Simulation summary

Q: What does r2SCAN meta-GGA give for an O atom (bonded to 3 In; 3.70 Å from the defect) at interstitial H (charge -1; as a hydroxyl; nearest metals In at 2.4 Å, In at 2.5 Å, Zn at 2.6 Å, Zn at 2.8 Å and In at 3.0 Å) in In-Zn-O in the amorphous phase (In:Zn at. ratio 1:3) (remark: not checked against measurements; a learned potential made the glass; it may ionize in a larger cell; metals trap two of the electrons, and in HSE06 such forms are almost never as stable as charge +1; without the cell's charged background, about 0.2 eV higher per unit of positive charge; with the core hole its sign may differ)?
A: The initial-state chemical shift of the O 1s binding energy from its mean in the defect-free film is -0.74 eV and the initial-state chemical shift of the O 1s XPS binding energy from the same atom's defect-free value is 0.06 eV.

Q: What does r2SCAN meta-GGA give for an O atom (bonded to 2 Ga and 1 Zn; 3.91 Å from the defect) at an O vacancy (charge +2; the missing O was bonded to 2 Ga and 2 Zn; nearest metals Ga at 1.9 Å, Zn at 2.2 Å, Zn at 2.3 Å, Ga at 3.3 Å and Zn at 3.6 Å) in Ga-Zn-O in the amorphous phase (Ga:Zn at. ratio 1:1) (remark: not checked against measurements; a learned potential made the glass; includes a lasting rearrangement of the glass; without the cell's charged background, about 0.2 eV higher per unit of positive charge; with the core hole its sign may differ)?
A: The initial-state chemical shift of the O 1s binding energy from its mean in the defect-free film is -0.38 eV and the initial-state chemical shift of the O 1s XPS binding energy from the same atom's defect-free value is -0.13 eV.

Q: What does r2SCAN on HSE06 geometries give for a pair made of a cadmium substitutional on gallium and an arsenic substitutional on nitrogen in gallium nitride (charge 0, spin 1/2, about Cs symmetry, nucleus: Ga with 4 N at 1.93 to 1.95 Å, 4.93 Å from the atom with the most spin, mean of 2 alike) (remark: the isotropic part lacks core polarization; in a test radical the isotropic part was over 25% off the all-electron value)?
A: The isotropic hf interaction constant a of ⁶⁹Ga is 15.9 MHz and the dipolar hyperfine coupling T(⁶⁹Ga) (A∥ = A_iso + 2T) is 2.58 MHz.

Q: What does HSE06 hybrid DFT give for Ru on Al's site in alpha-Al2O3 [R-3c] (charge -2, spin 1/2, about C1 symmetry, nucleus: O with 4 Al at 1.79 to 2.09 Å, 4.31 Å from the atom with the most spin) (remark: this charge is never the stable one)?
A: The ¹⁷O isotropic hyperfine coupling constant is -4.99 MHz, the ¹⁷O dipolar hyperfine coupling T (A∥ = a_iso + 2T) is -0.42 MHz, the oxygen-17 quadrupole coupling constant (QCC) is -2.27 MHz, the EFG asymmetry parameter η is 0.88, the Voronoi spin population of the atom is 0.003 electrons and the PAW-sphere s spin population of the atom is 0.001 electrons.

Q: What does r2SCAN ΔSCF on r2SCAN+rVV10 geometries give for a surface O atom (bonded to H, and to O of the adsorbate; 0.2 Å above the adsorbate-free surface's top heavy atom) beside reacted atomic O (turned into HO2 (with OH from the slab, on Ga)) on hydroxylated β-Ga2O3(010), with 5.8 terminal OH and 5.8 bridging OH per nm² (coverage 0.73 per nm²) (remark: its lab check passed, but had no case like this; other products may be lower; less sure, as electrons probably drifted into a level that the hole pulls down)?
A: The O 1s core-level binding energy (CLBE, from the surface's pre-adsorption vacuum level, aligned to one measured peak) is 538.84 eV, the O 1s chemical shift referenced to the substrate's own O 1s line is 3.10 eV and the final-state contribution to the O 1s core-level shift relative to the substrate peak is 1.14 eV.

Task: estimate the HSE06 + a hydrogenic model with r2SCAN's band mass result for a carbon substitutional on arsenic in ordered Ga0.875Al0.125As [F-43m, cubic] (an ordered alloy, on the 16e site with 1 Al + 3 Ga neighbours at a mean 2.45 Å) (remark: spin-orbit coupling matters here, and is left out; not checked against measurements).
Answer: (0/-) defect level above the top of the valence band 0.04 eV and (0/-) defect level below the bottom of the conduction band 1.45 eV

Task: estimate the HSE06-D3(BJ)//r2SCAN+rVV10 result for the reaction Sn(N2H4)2* + 4 F* → Sn vacancy + SnF4(N2H4)2(g) at a top Sn atom (originally bonded to 5 O and 1 F) on fluorinated rutile SnO2(110) slab with 9.3 surface F per nm² (1.29 nm² cell) (remark: not checked against measurements; a state may be metastable; sensitive to the slab's thickness).
Answer: energy change on desorption of the etch product 3.75 eV

Task: estimate the r2SCAN meta-GGA result for an O vacancy with added NH near the interface of amorphous SiO2 on β-Ga2O3(-201) (1.0 Å into the β-Ga2O3 from interface 1) (remark: one site in one model; the passivant doesn't stay bonded at the defect; not checked against measurements).
Answer: binding energy with respect to a gas-phase NH radical, positive when bound, with charge q = +1 before and after 5.35 eV, binding energy with respect to a gas-phase NH radical, positive when bound, with charge q = 0 before and after 7.47 eV, binding energy (positive if bound) relative to a free NH radical (Fermi level at the VBM of β-Ga2O3) 2.33 eV, binding energy (positive if bound) relative to a free NH radical (Fermi level at mid-gap of β-Ga2O3) 4.92 eV and binding energy (positive if bound) relative to a free NH radical (Fermi level at the CBM of β-Ga2O3) 7.47 eV

Q: What does r2SCAN+rVV10 give for a Cl atom (bonded to W; accepting an H bond from O; one of 2 alike) of intact adsorbed WCl5 on hydroxylated α-cristobalite SiO2(101) (single silanols, 4.9 OH/nm²) (coverage 0.61 per nm²)?
A: The r(Cl-W) is 2.35 Å, the hydrogen-bond distance to the H of the donor O–H group is 2.45 Å and the height above the topmost non-hydrogen atom of the adsorbate-free surface is 2.3 Å.

Q: What does PBEsol ΔSCF on r2SCAN+rVV10 geometries give for a Si atom (in Cl5Si2; bonded to 3 Cl and Si) of the adsorbed product of the step Ge-H* + Si2Cl6 → Ge-Si(SiCl3)Cl2* + HCl (SiCl3 = trichlorosilyl) on Ge(100)-(2×1), with one H on each dimer atom (coverage 0.78 per nm²) (remark: its lab check passed, but had no case like this; the product may have lower forms)?
A: The Si 2p3/2 core-level binding energy (CLBE, from the surface's pre-adsorption vacuum level, aligned to one measured peak) is 107.23 eV.

Q: What does HSE06 on r2SCAN geometries give for an H atom (neighbours Zn at 1.59 Å (which has 3 O), Zn at 1.68 Å (4 O); nearest O at 2.30 and 2.51 Å) at an O vacancy with one H 2.5 Å away (charge -1; as H on metal; the missing O was bonded to 2 In and 2 Zn; the metals nearest to the vacant site are In at 1.6 Å, In at 1.9 Å, In at 2.5 Å, Zn at 2.5 Å and Zn at 2.8 Å) in amorphous In-Ga-Zn-O (In:Ga:Zn = 5:1:6) (remark: such values missed their lab check, which had only other elements; a learned potential made the glass; it may ionize in a larger cell; metals trap two of the electrons, and in HSE06 such forms are almost never as stable as charge +1; includes a lasting rearrangement of the glass)?
A: The ²H quadrupole coupling constant C_Q is 0.072 MHz and the EFG asymmetry parameter η is 0.41.

Task: estimate the r2SCAN+rVV10//rev-vdW-DF2 result for the decomposition of surface-bound SiHCl3 to surface-bound SiHCl2 and Cl on Si-terminated IrSi(011) (b < a < c) bearing an Ir precoverage of 19.1 per nm² (1.57 nm² cell) (remark: not checked against measurements; the surface itself rearranges; it may split as it lands; an adsorbed state may be short-lived).
Answer: ΔE_r (each adsorbed species calculated separately) -1.59 eV

Task: estimate the LAK with a full core hole on r2SCAN geometries result for the O atom (of those within 4 Å) whose 1s level changes most at an O vacancy (charge +2) in amorphous In-Ga-Zn oxide (In:Ga:Zn = 2:3:1) (remark: such values missed their lab check; a learned potential made the glass; some sites include a lasting rearrangement of the glass).
Answer: site-averaged oxygen K-edge X-ray absorption centroid shift (7 sites bonded to 1 indium and 2 gallium atoms, each referenced to the same atom without the defect) -0.08 eV and centroid shift of the O K-edge X-ray absorption, same atom with versus without the defect, mean over 4 sites bonded to 1 In, 2 Ga and 1 Zn -0.25 eV

Task: estimate the ωB97M-V//ωB97X-D3(BJ) result for the gas-phase ligand exchange GeCl4 + In(CH3)3 → GeCl3CH3 + In(CH3)2Cl (remark: not checked against measurements).
Answer: Δ_rH(298 K) -112.3 kJ mol⁻¹, Gibbs free energy of the products relative to the reactants at 100 °C and 1 bar -113.8 kJ mol⁻¹, Gibbs free energy of the products relative to the reactants at 200 °C and 1 bar -114.4 kJ mol⁻¹, Gibbs free energy of the products relative to the reactants at 300 °C and 1 bar -115.0 kJ mol⁻¹ and Gibbs free energy of the products relative to the reactants at 400 °C and 1 bar -115.7 kJ mol⁻¹

Q: What does r2SCAN meta-GGA give for B on N's site next to Mg on B's site in h-BN [P63/mmc] (at the measured lattice, charge +3, atom: N with 4 B at 1.55 to 1.57 Å, 1.6 Å from the defect)?
A: The ground-state Bader charge of N is -2.25 e and the defect-induced change in the Bader charge on nitrogen is -0.03 e.

Task: estimate the DFT (PBEsol) result for wurtzite ZnO containing 8.33 at.% cadmium relative to total cations ((0001) film at -1% biaxial strain, one quasi-random Zn44Cd4O48 cell) (remark: the same calculation in r2SCAN+rVV10 missed its lab check; the gap is narrow, which makes responses unsure).
Answer: optical dielectric constant normal to the c-axis 5.69 and high-frequency dielectric constant parallel to the c axis 5.74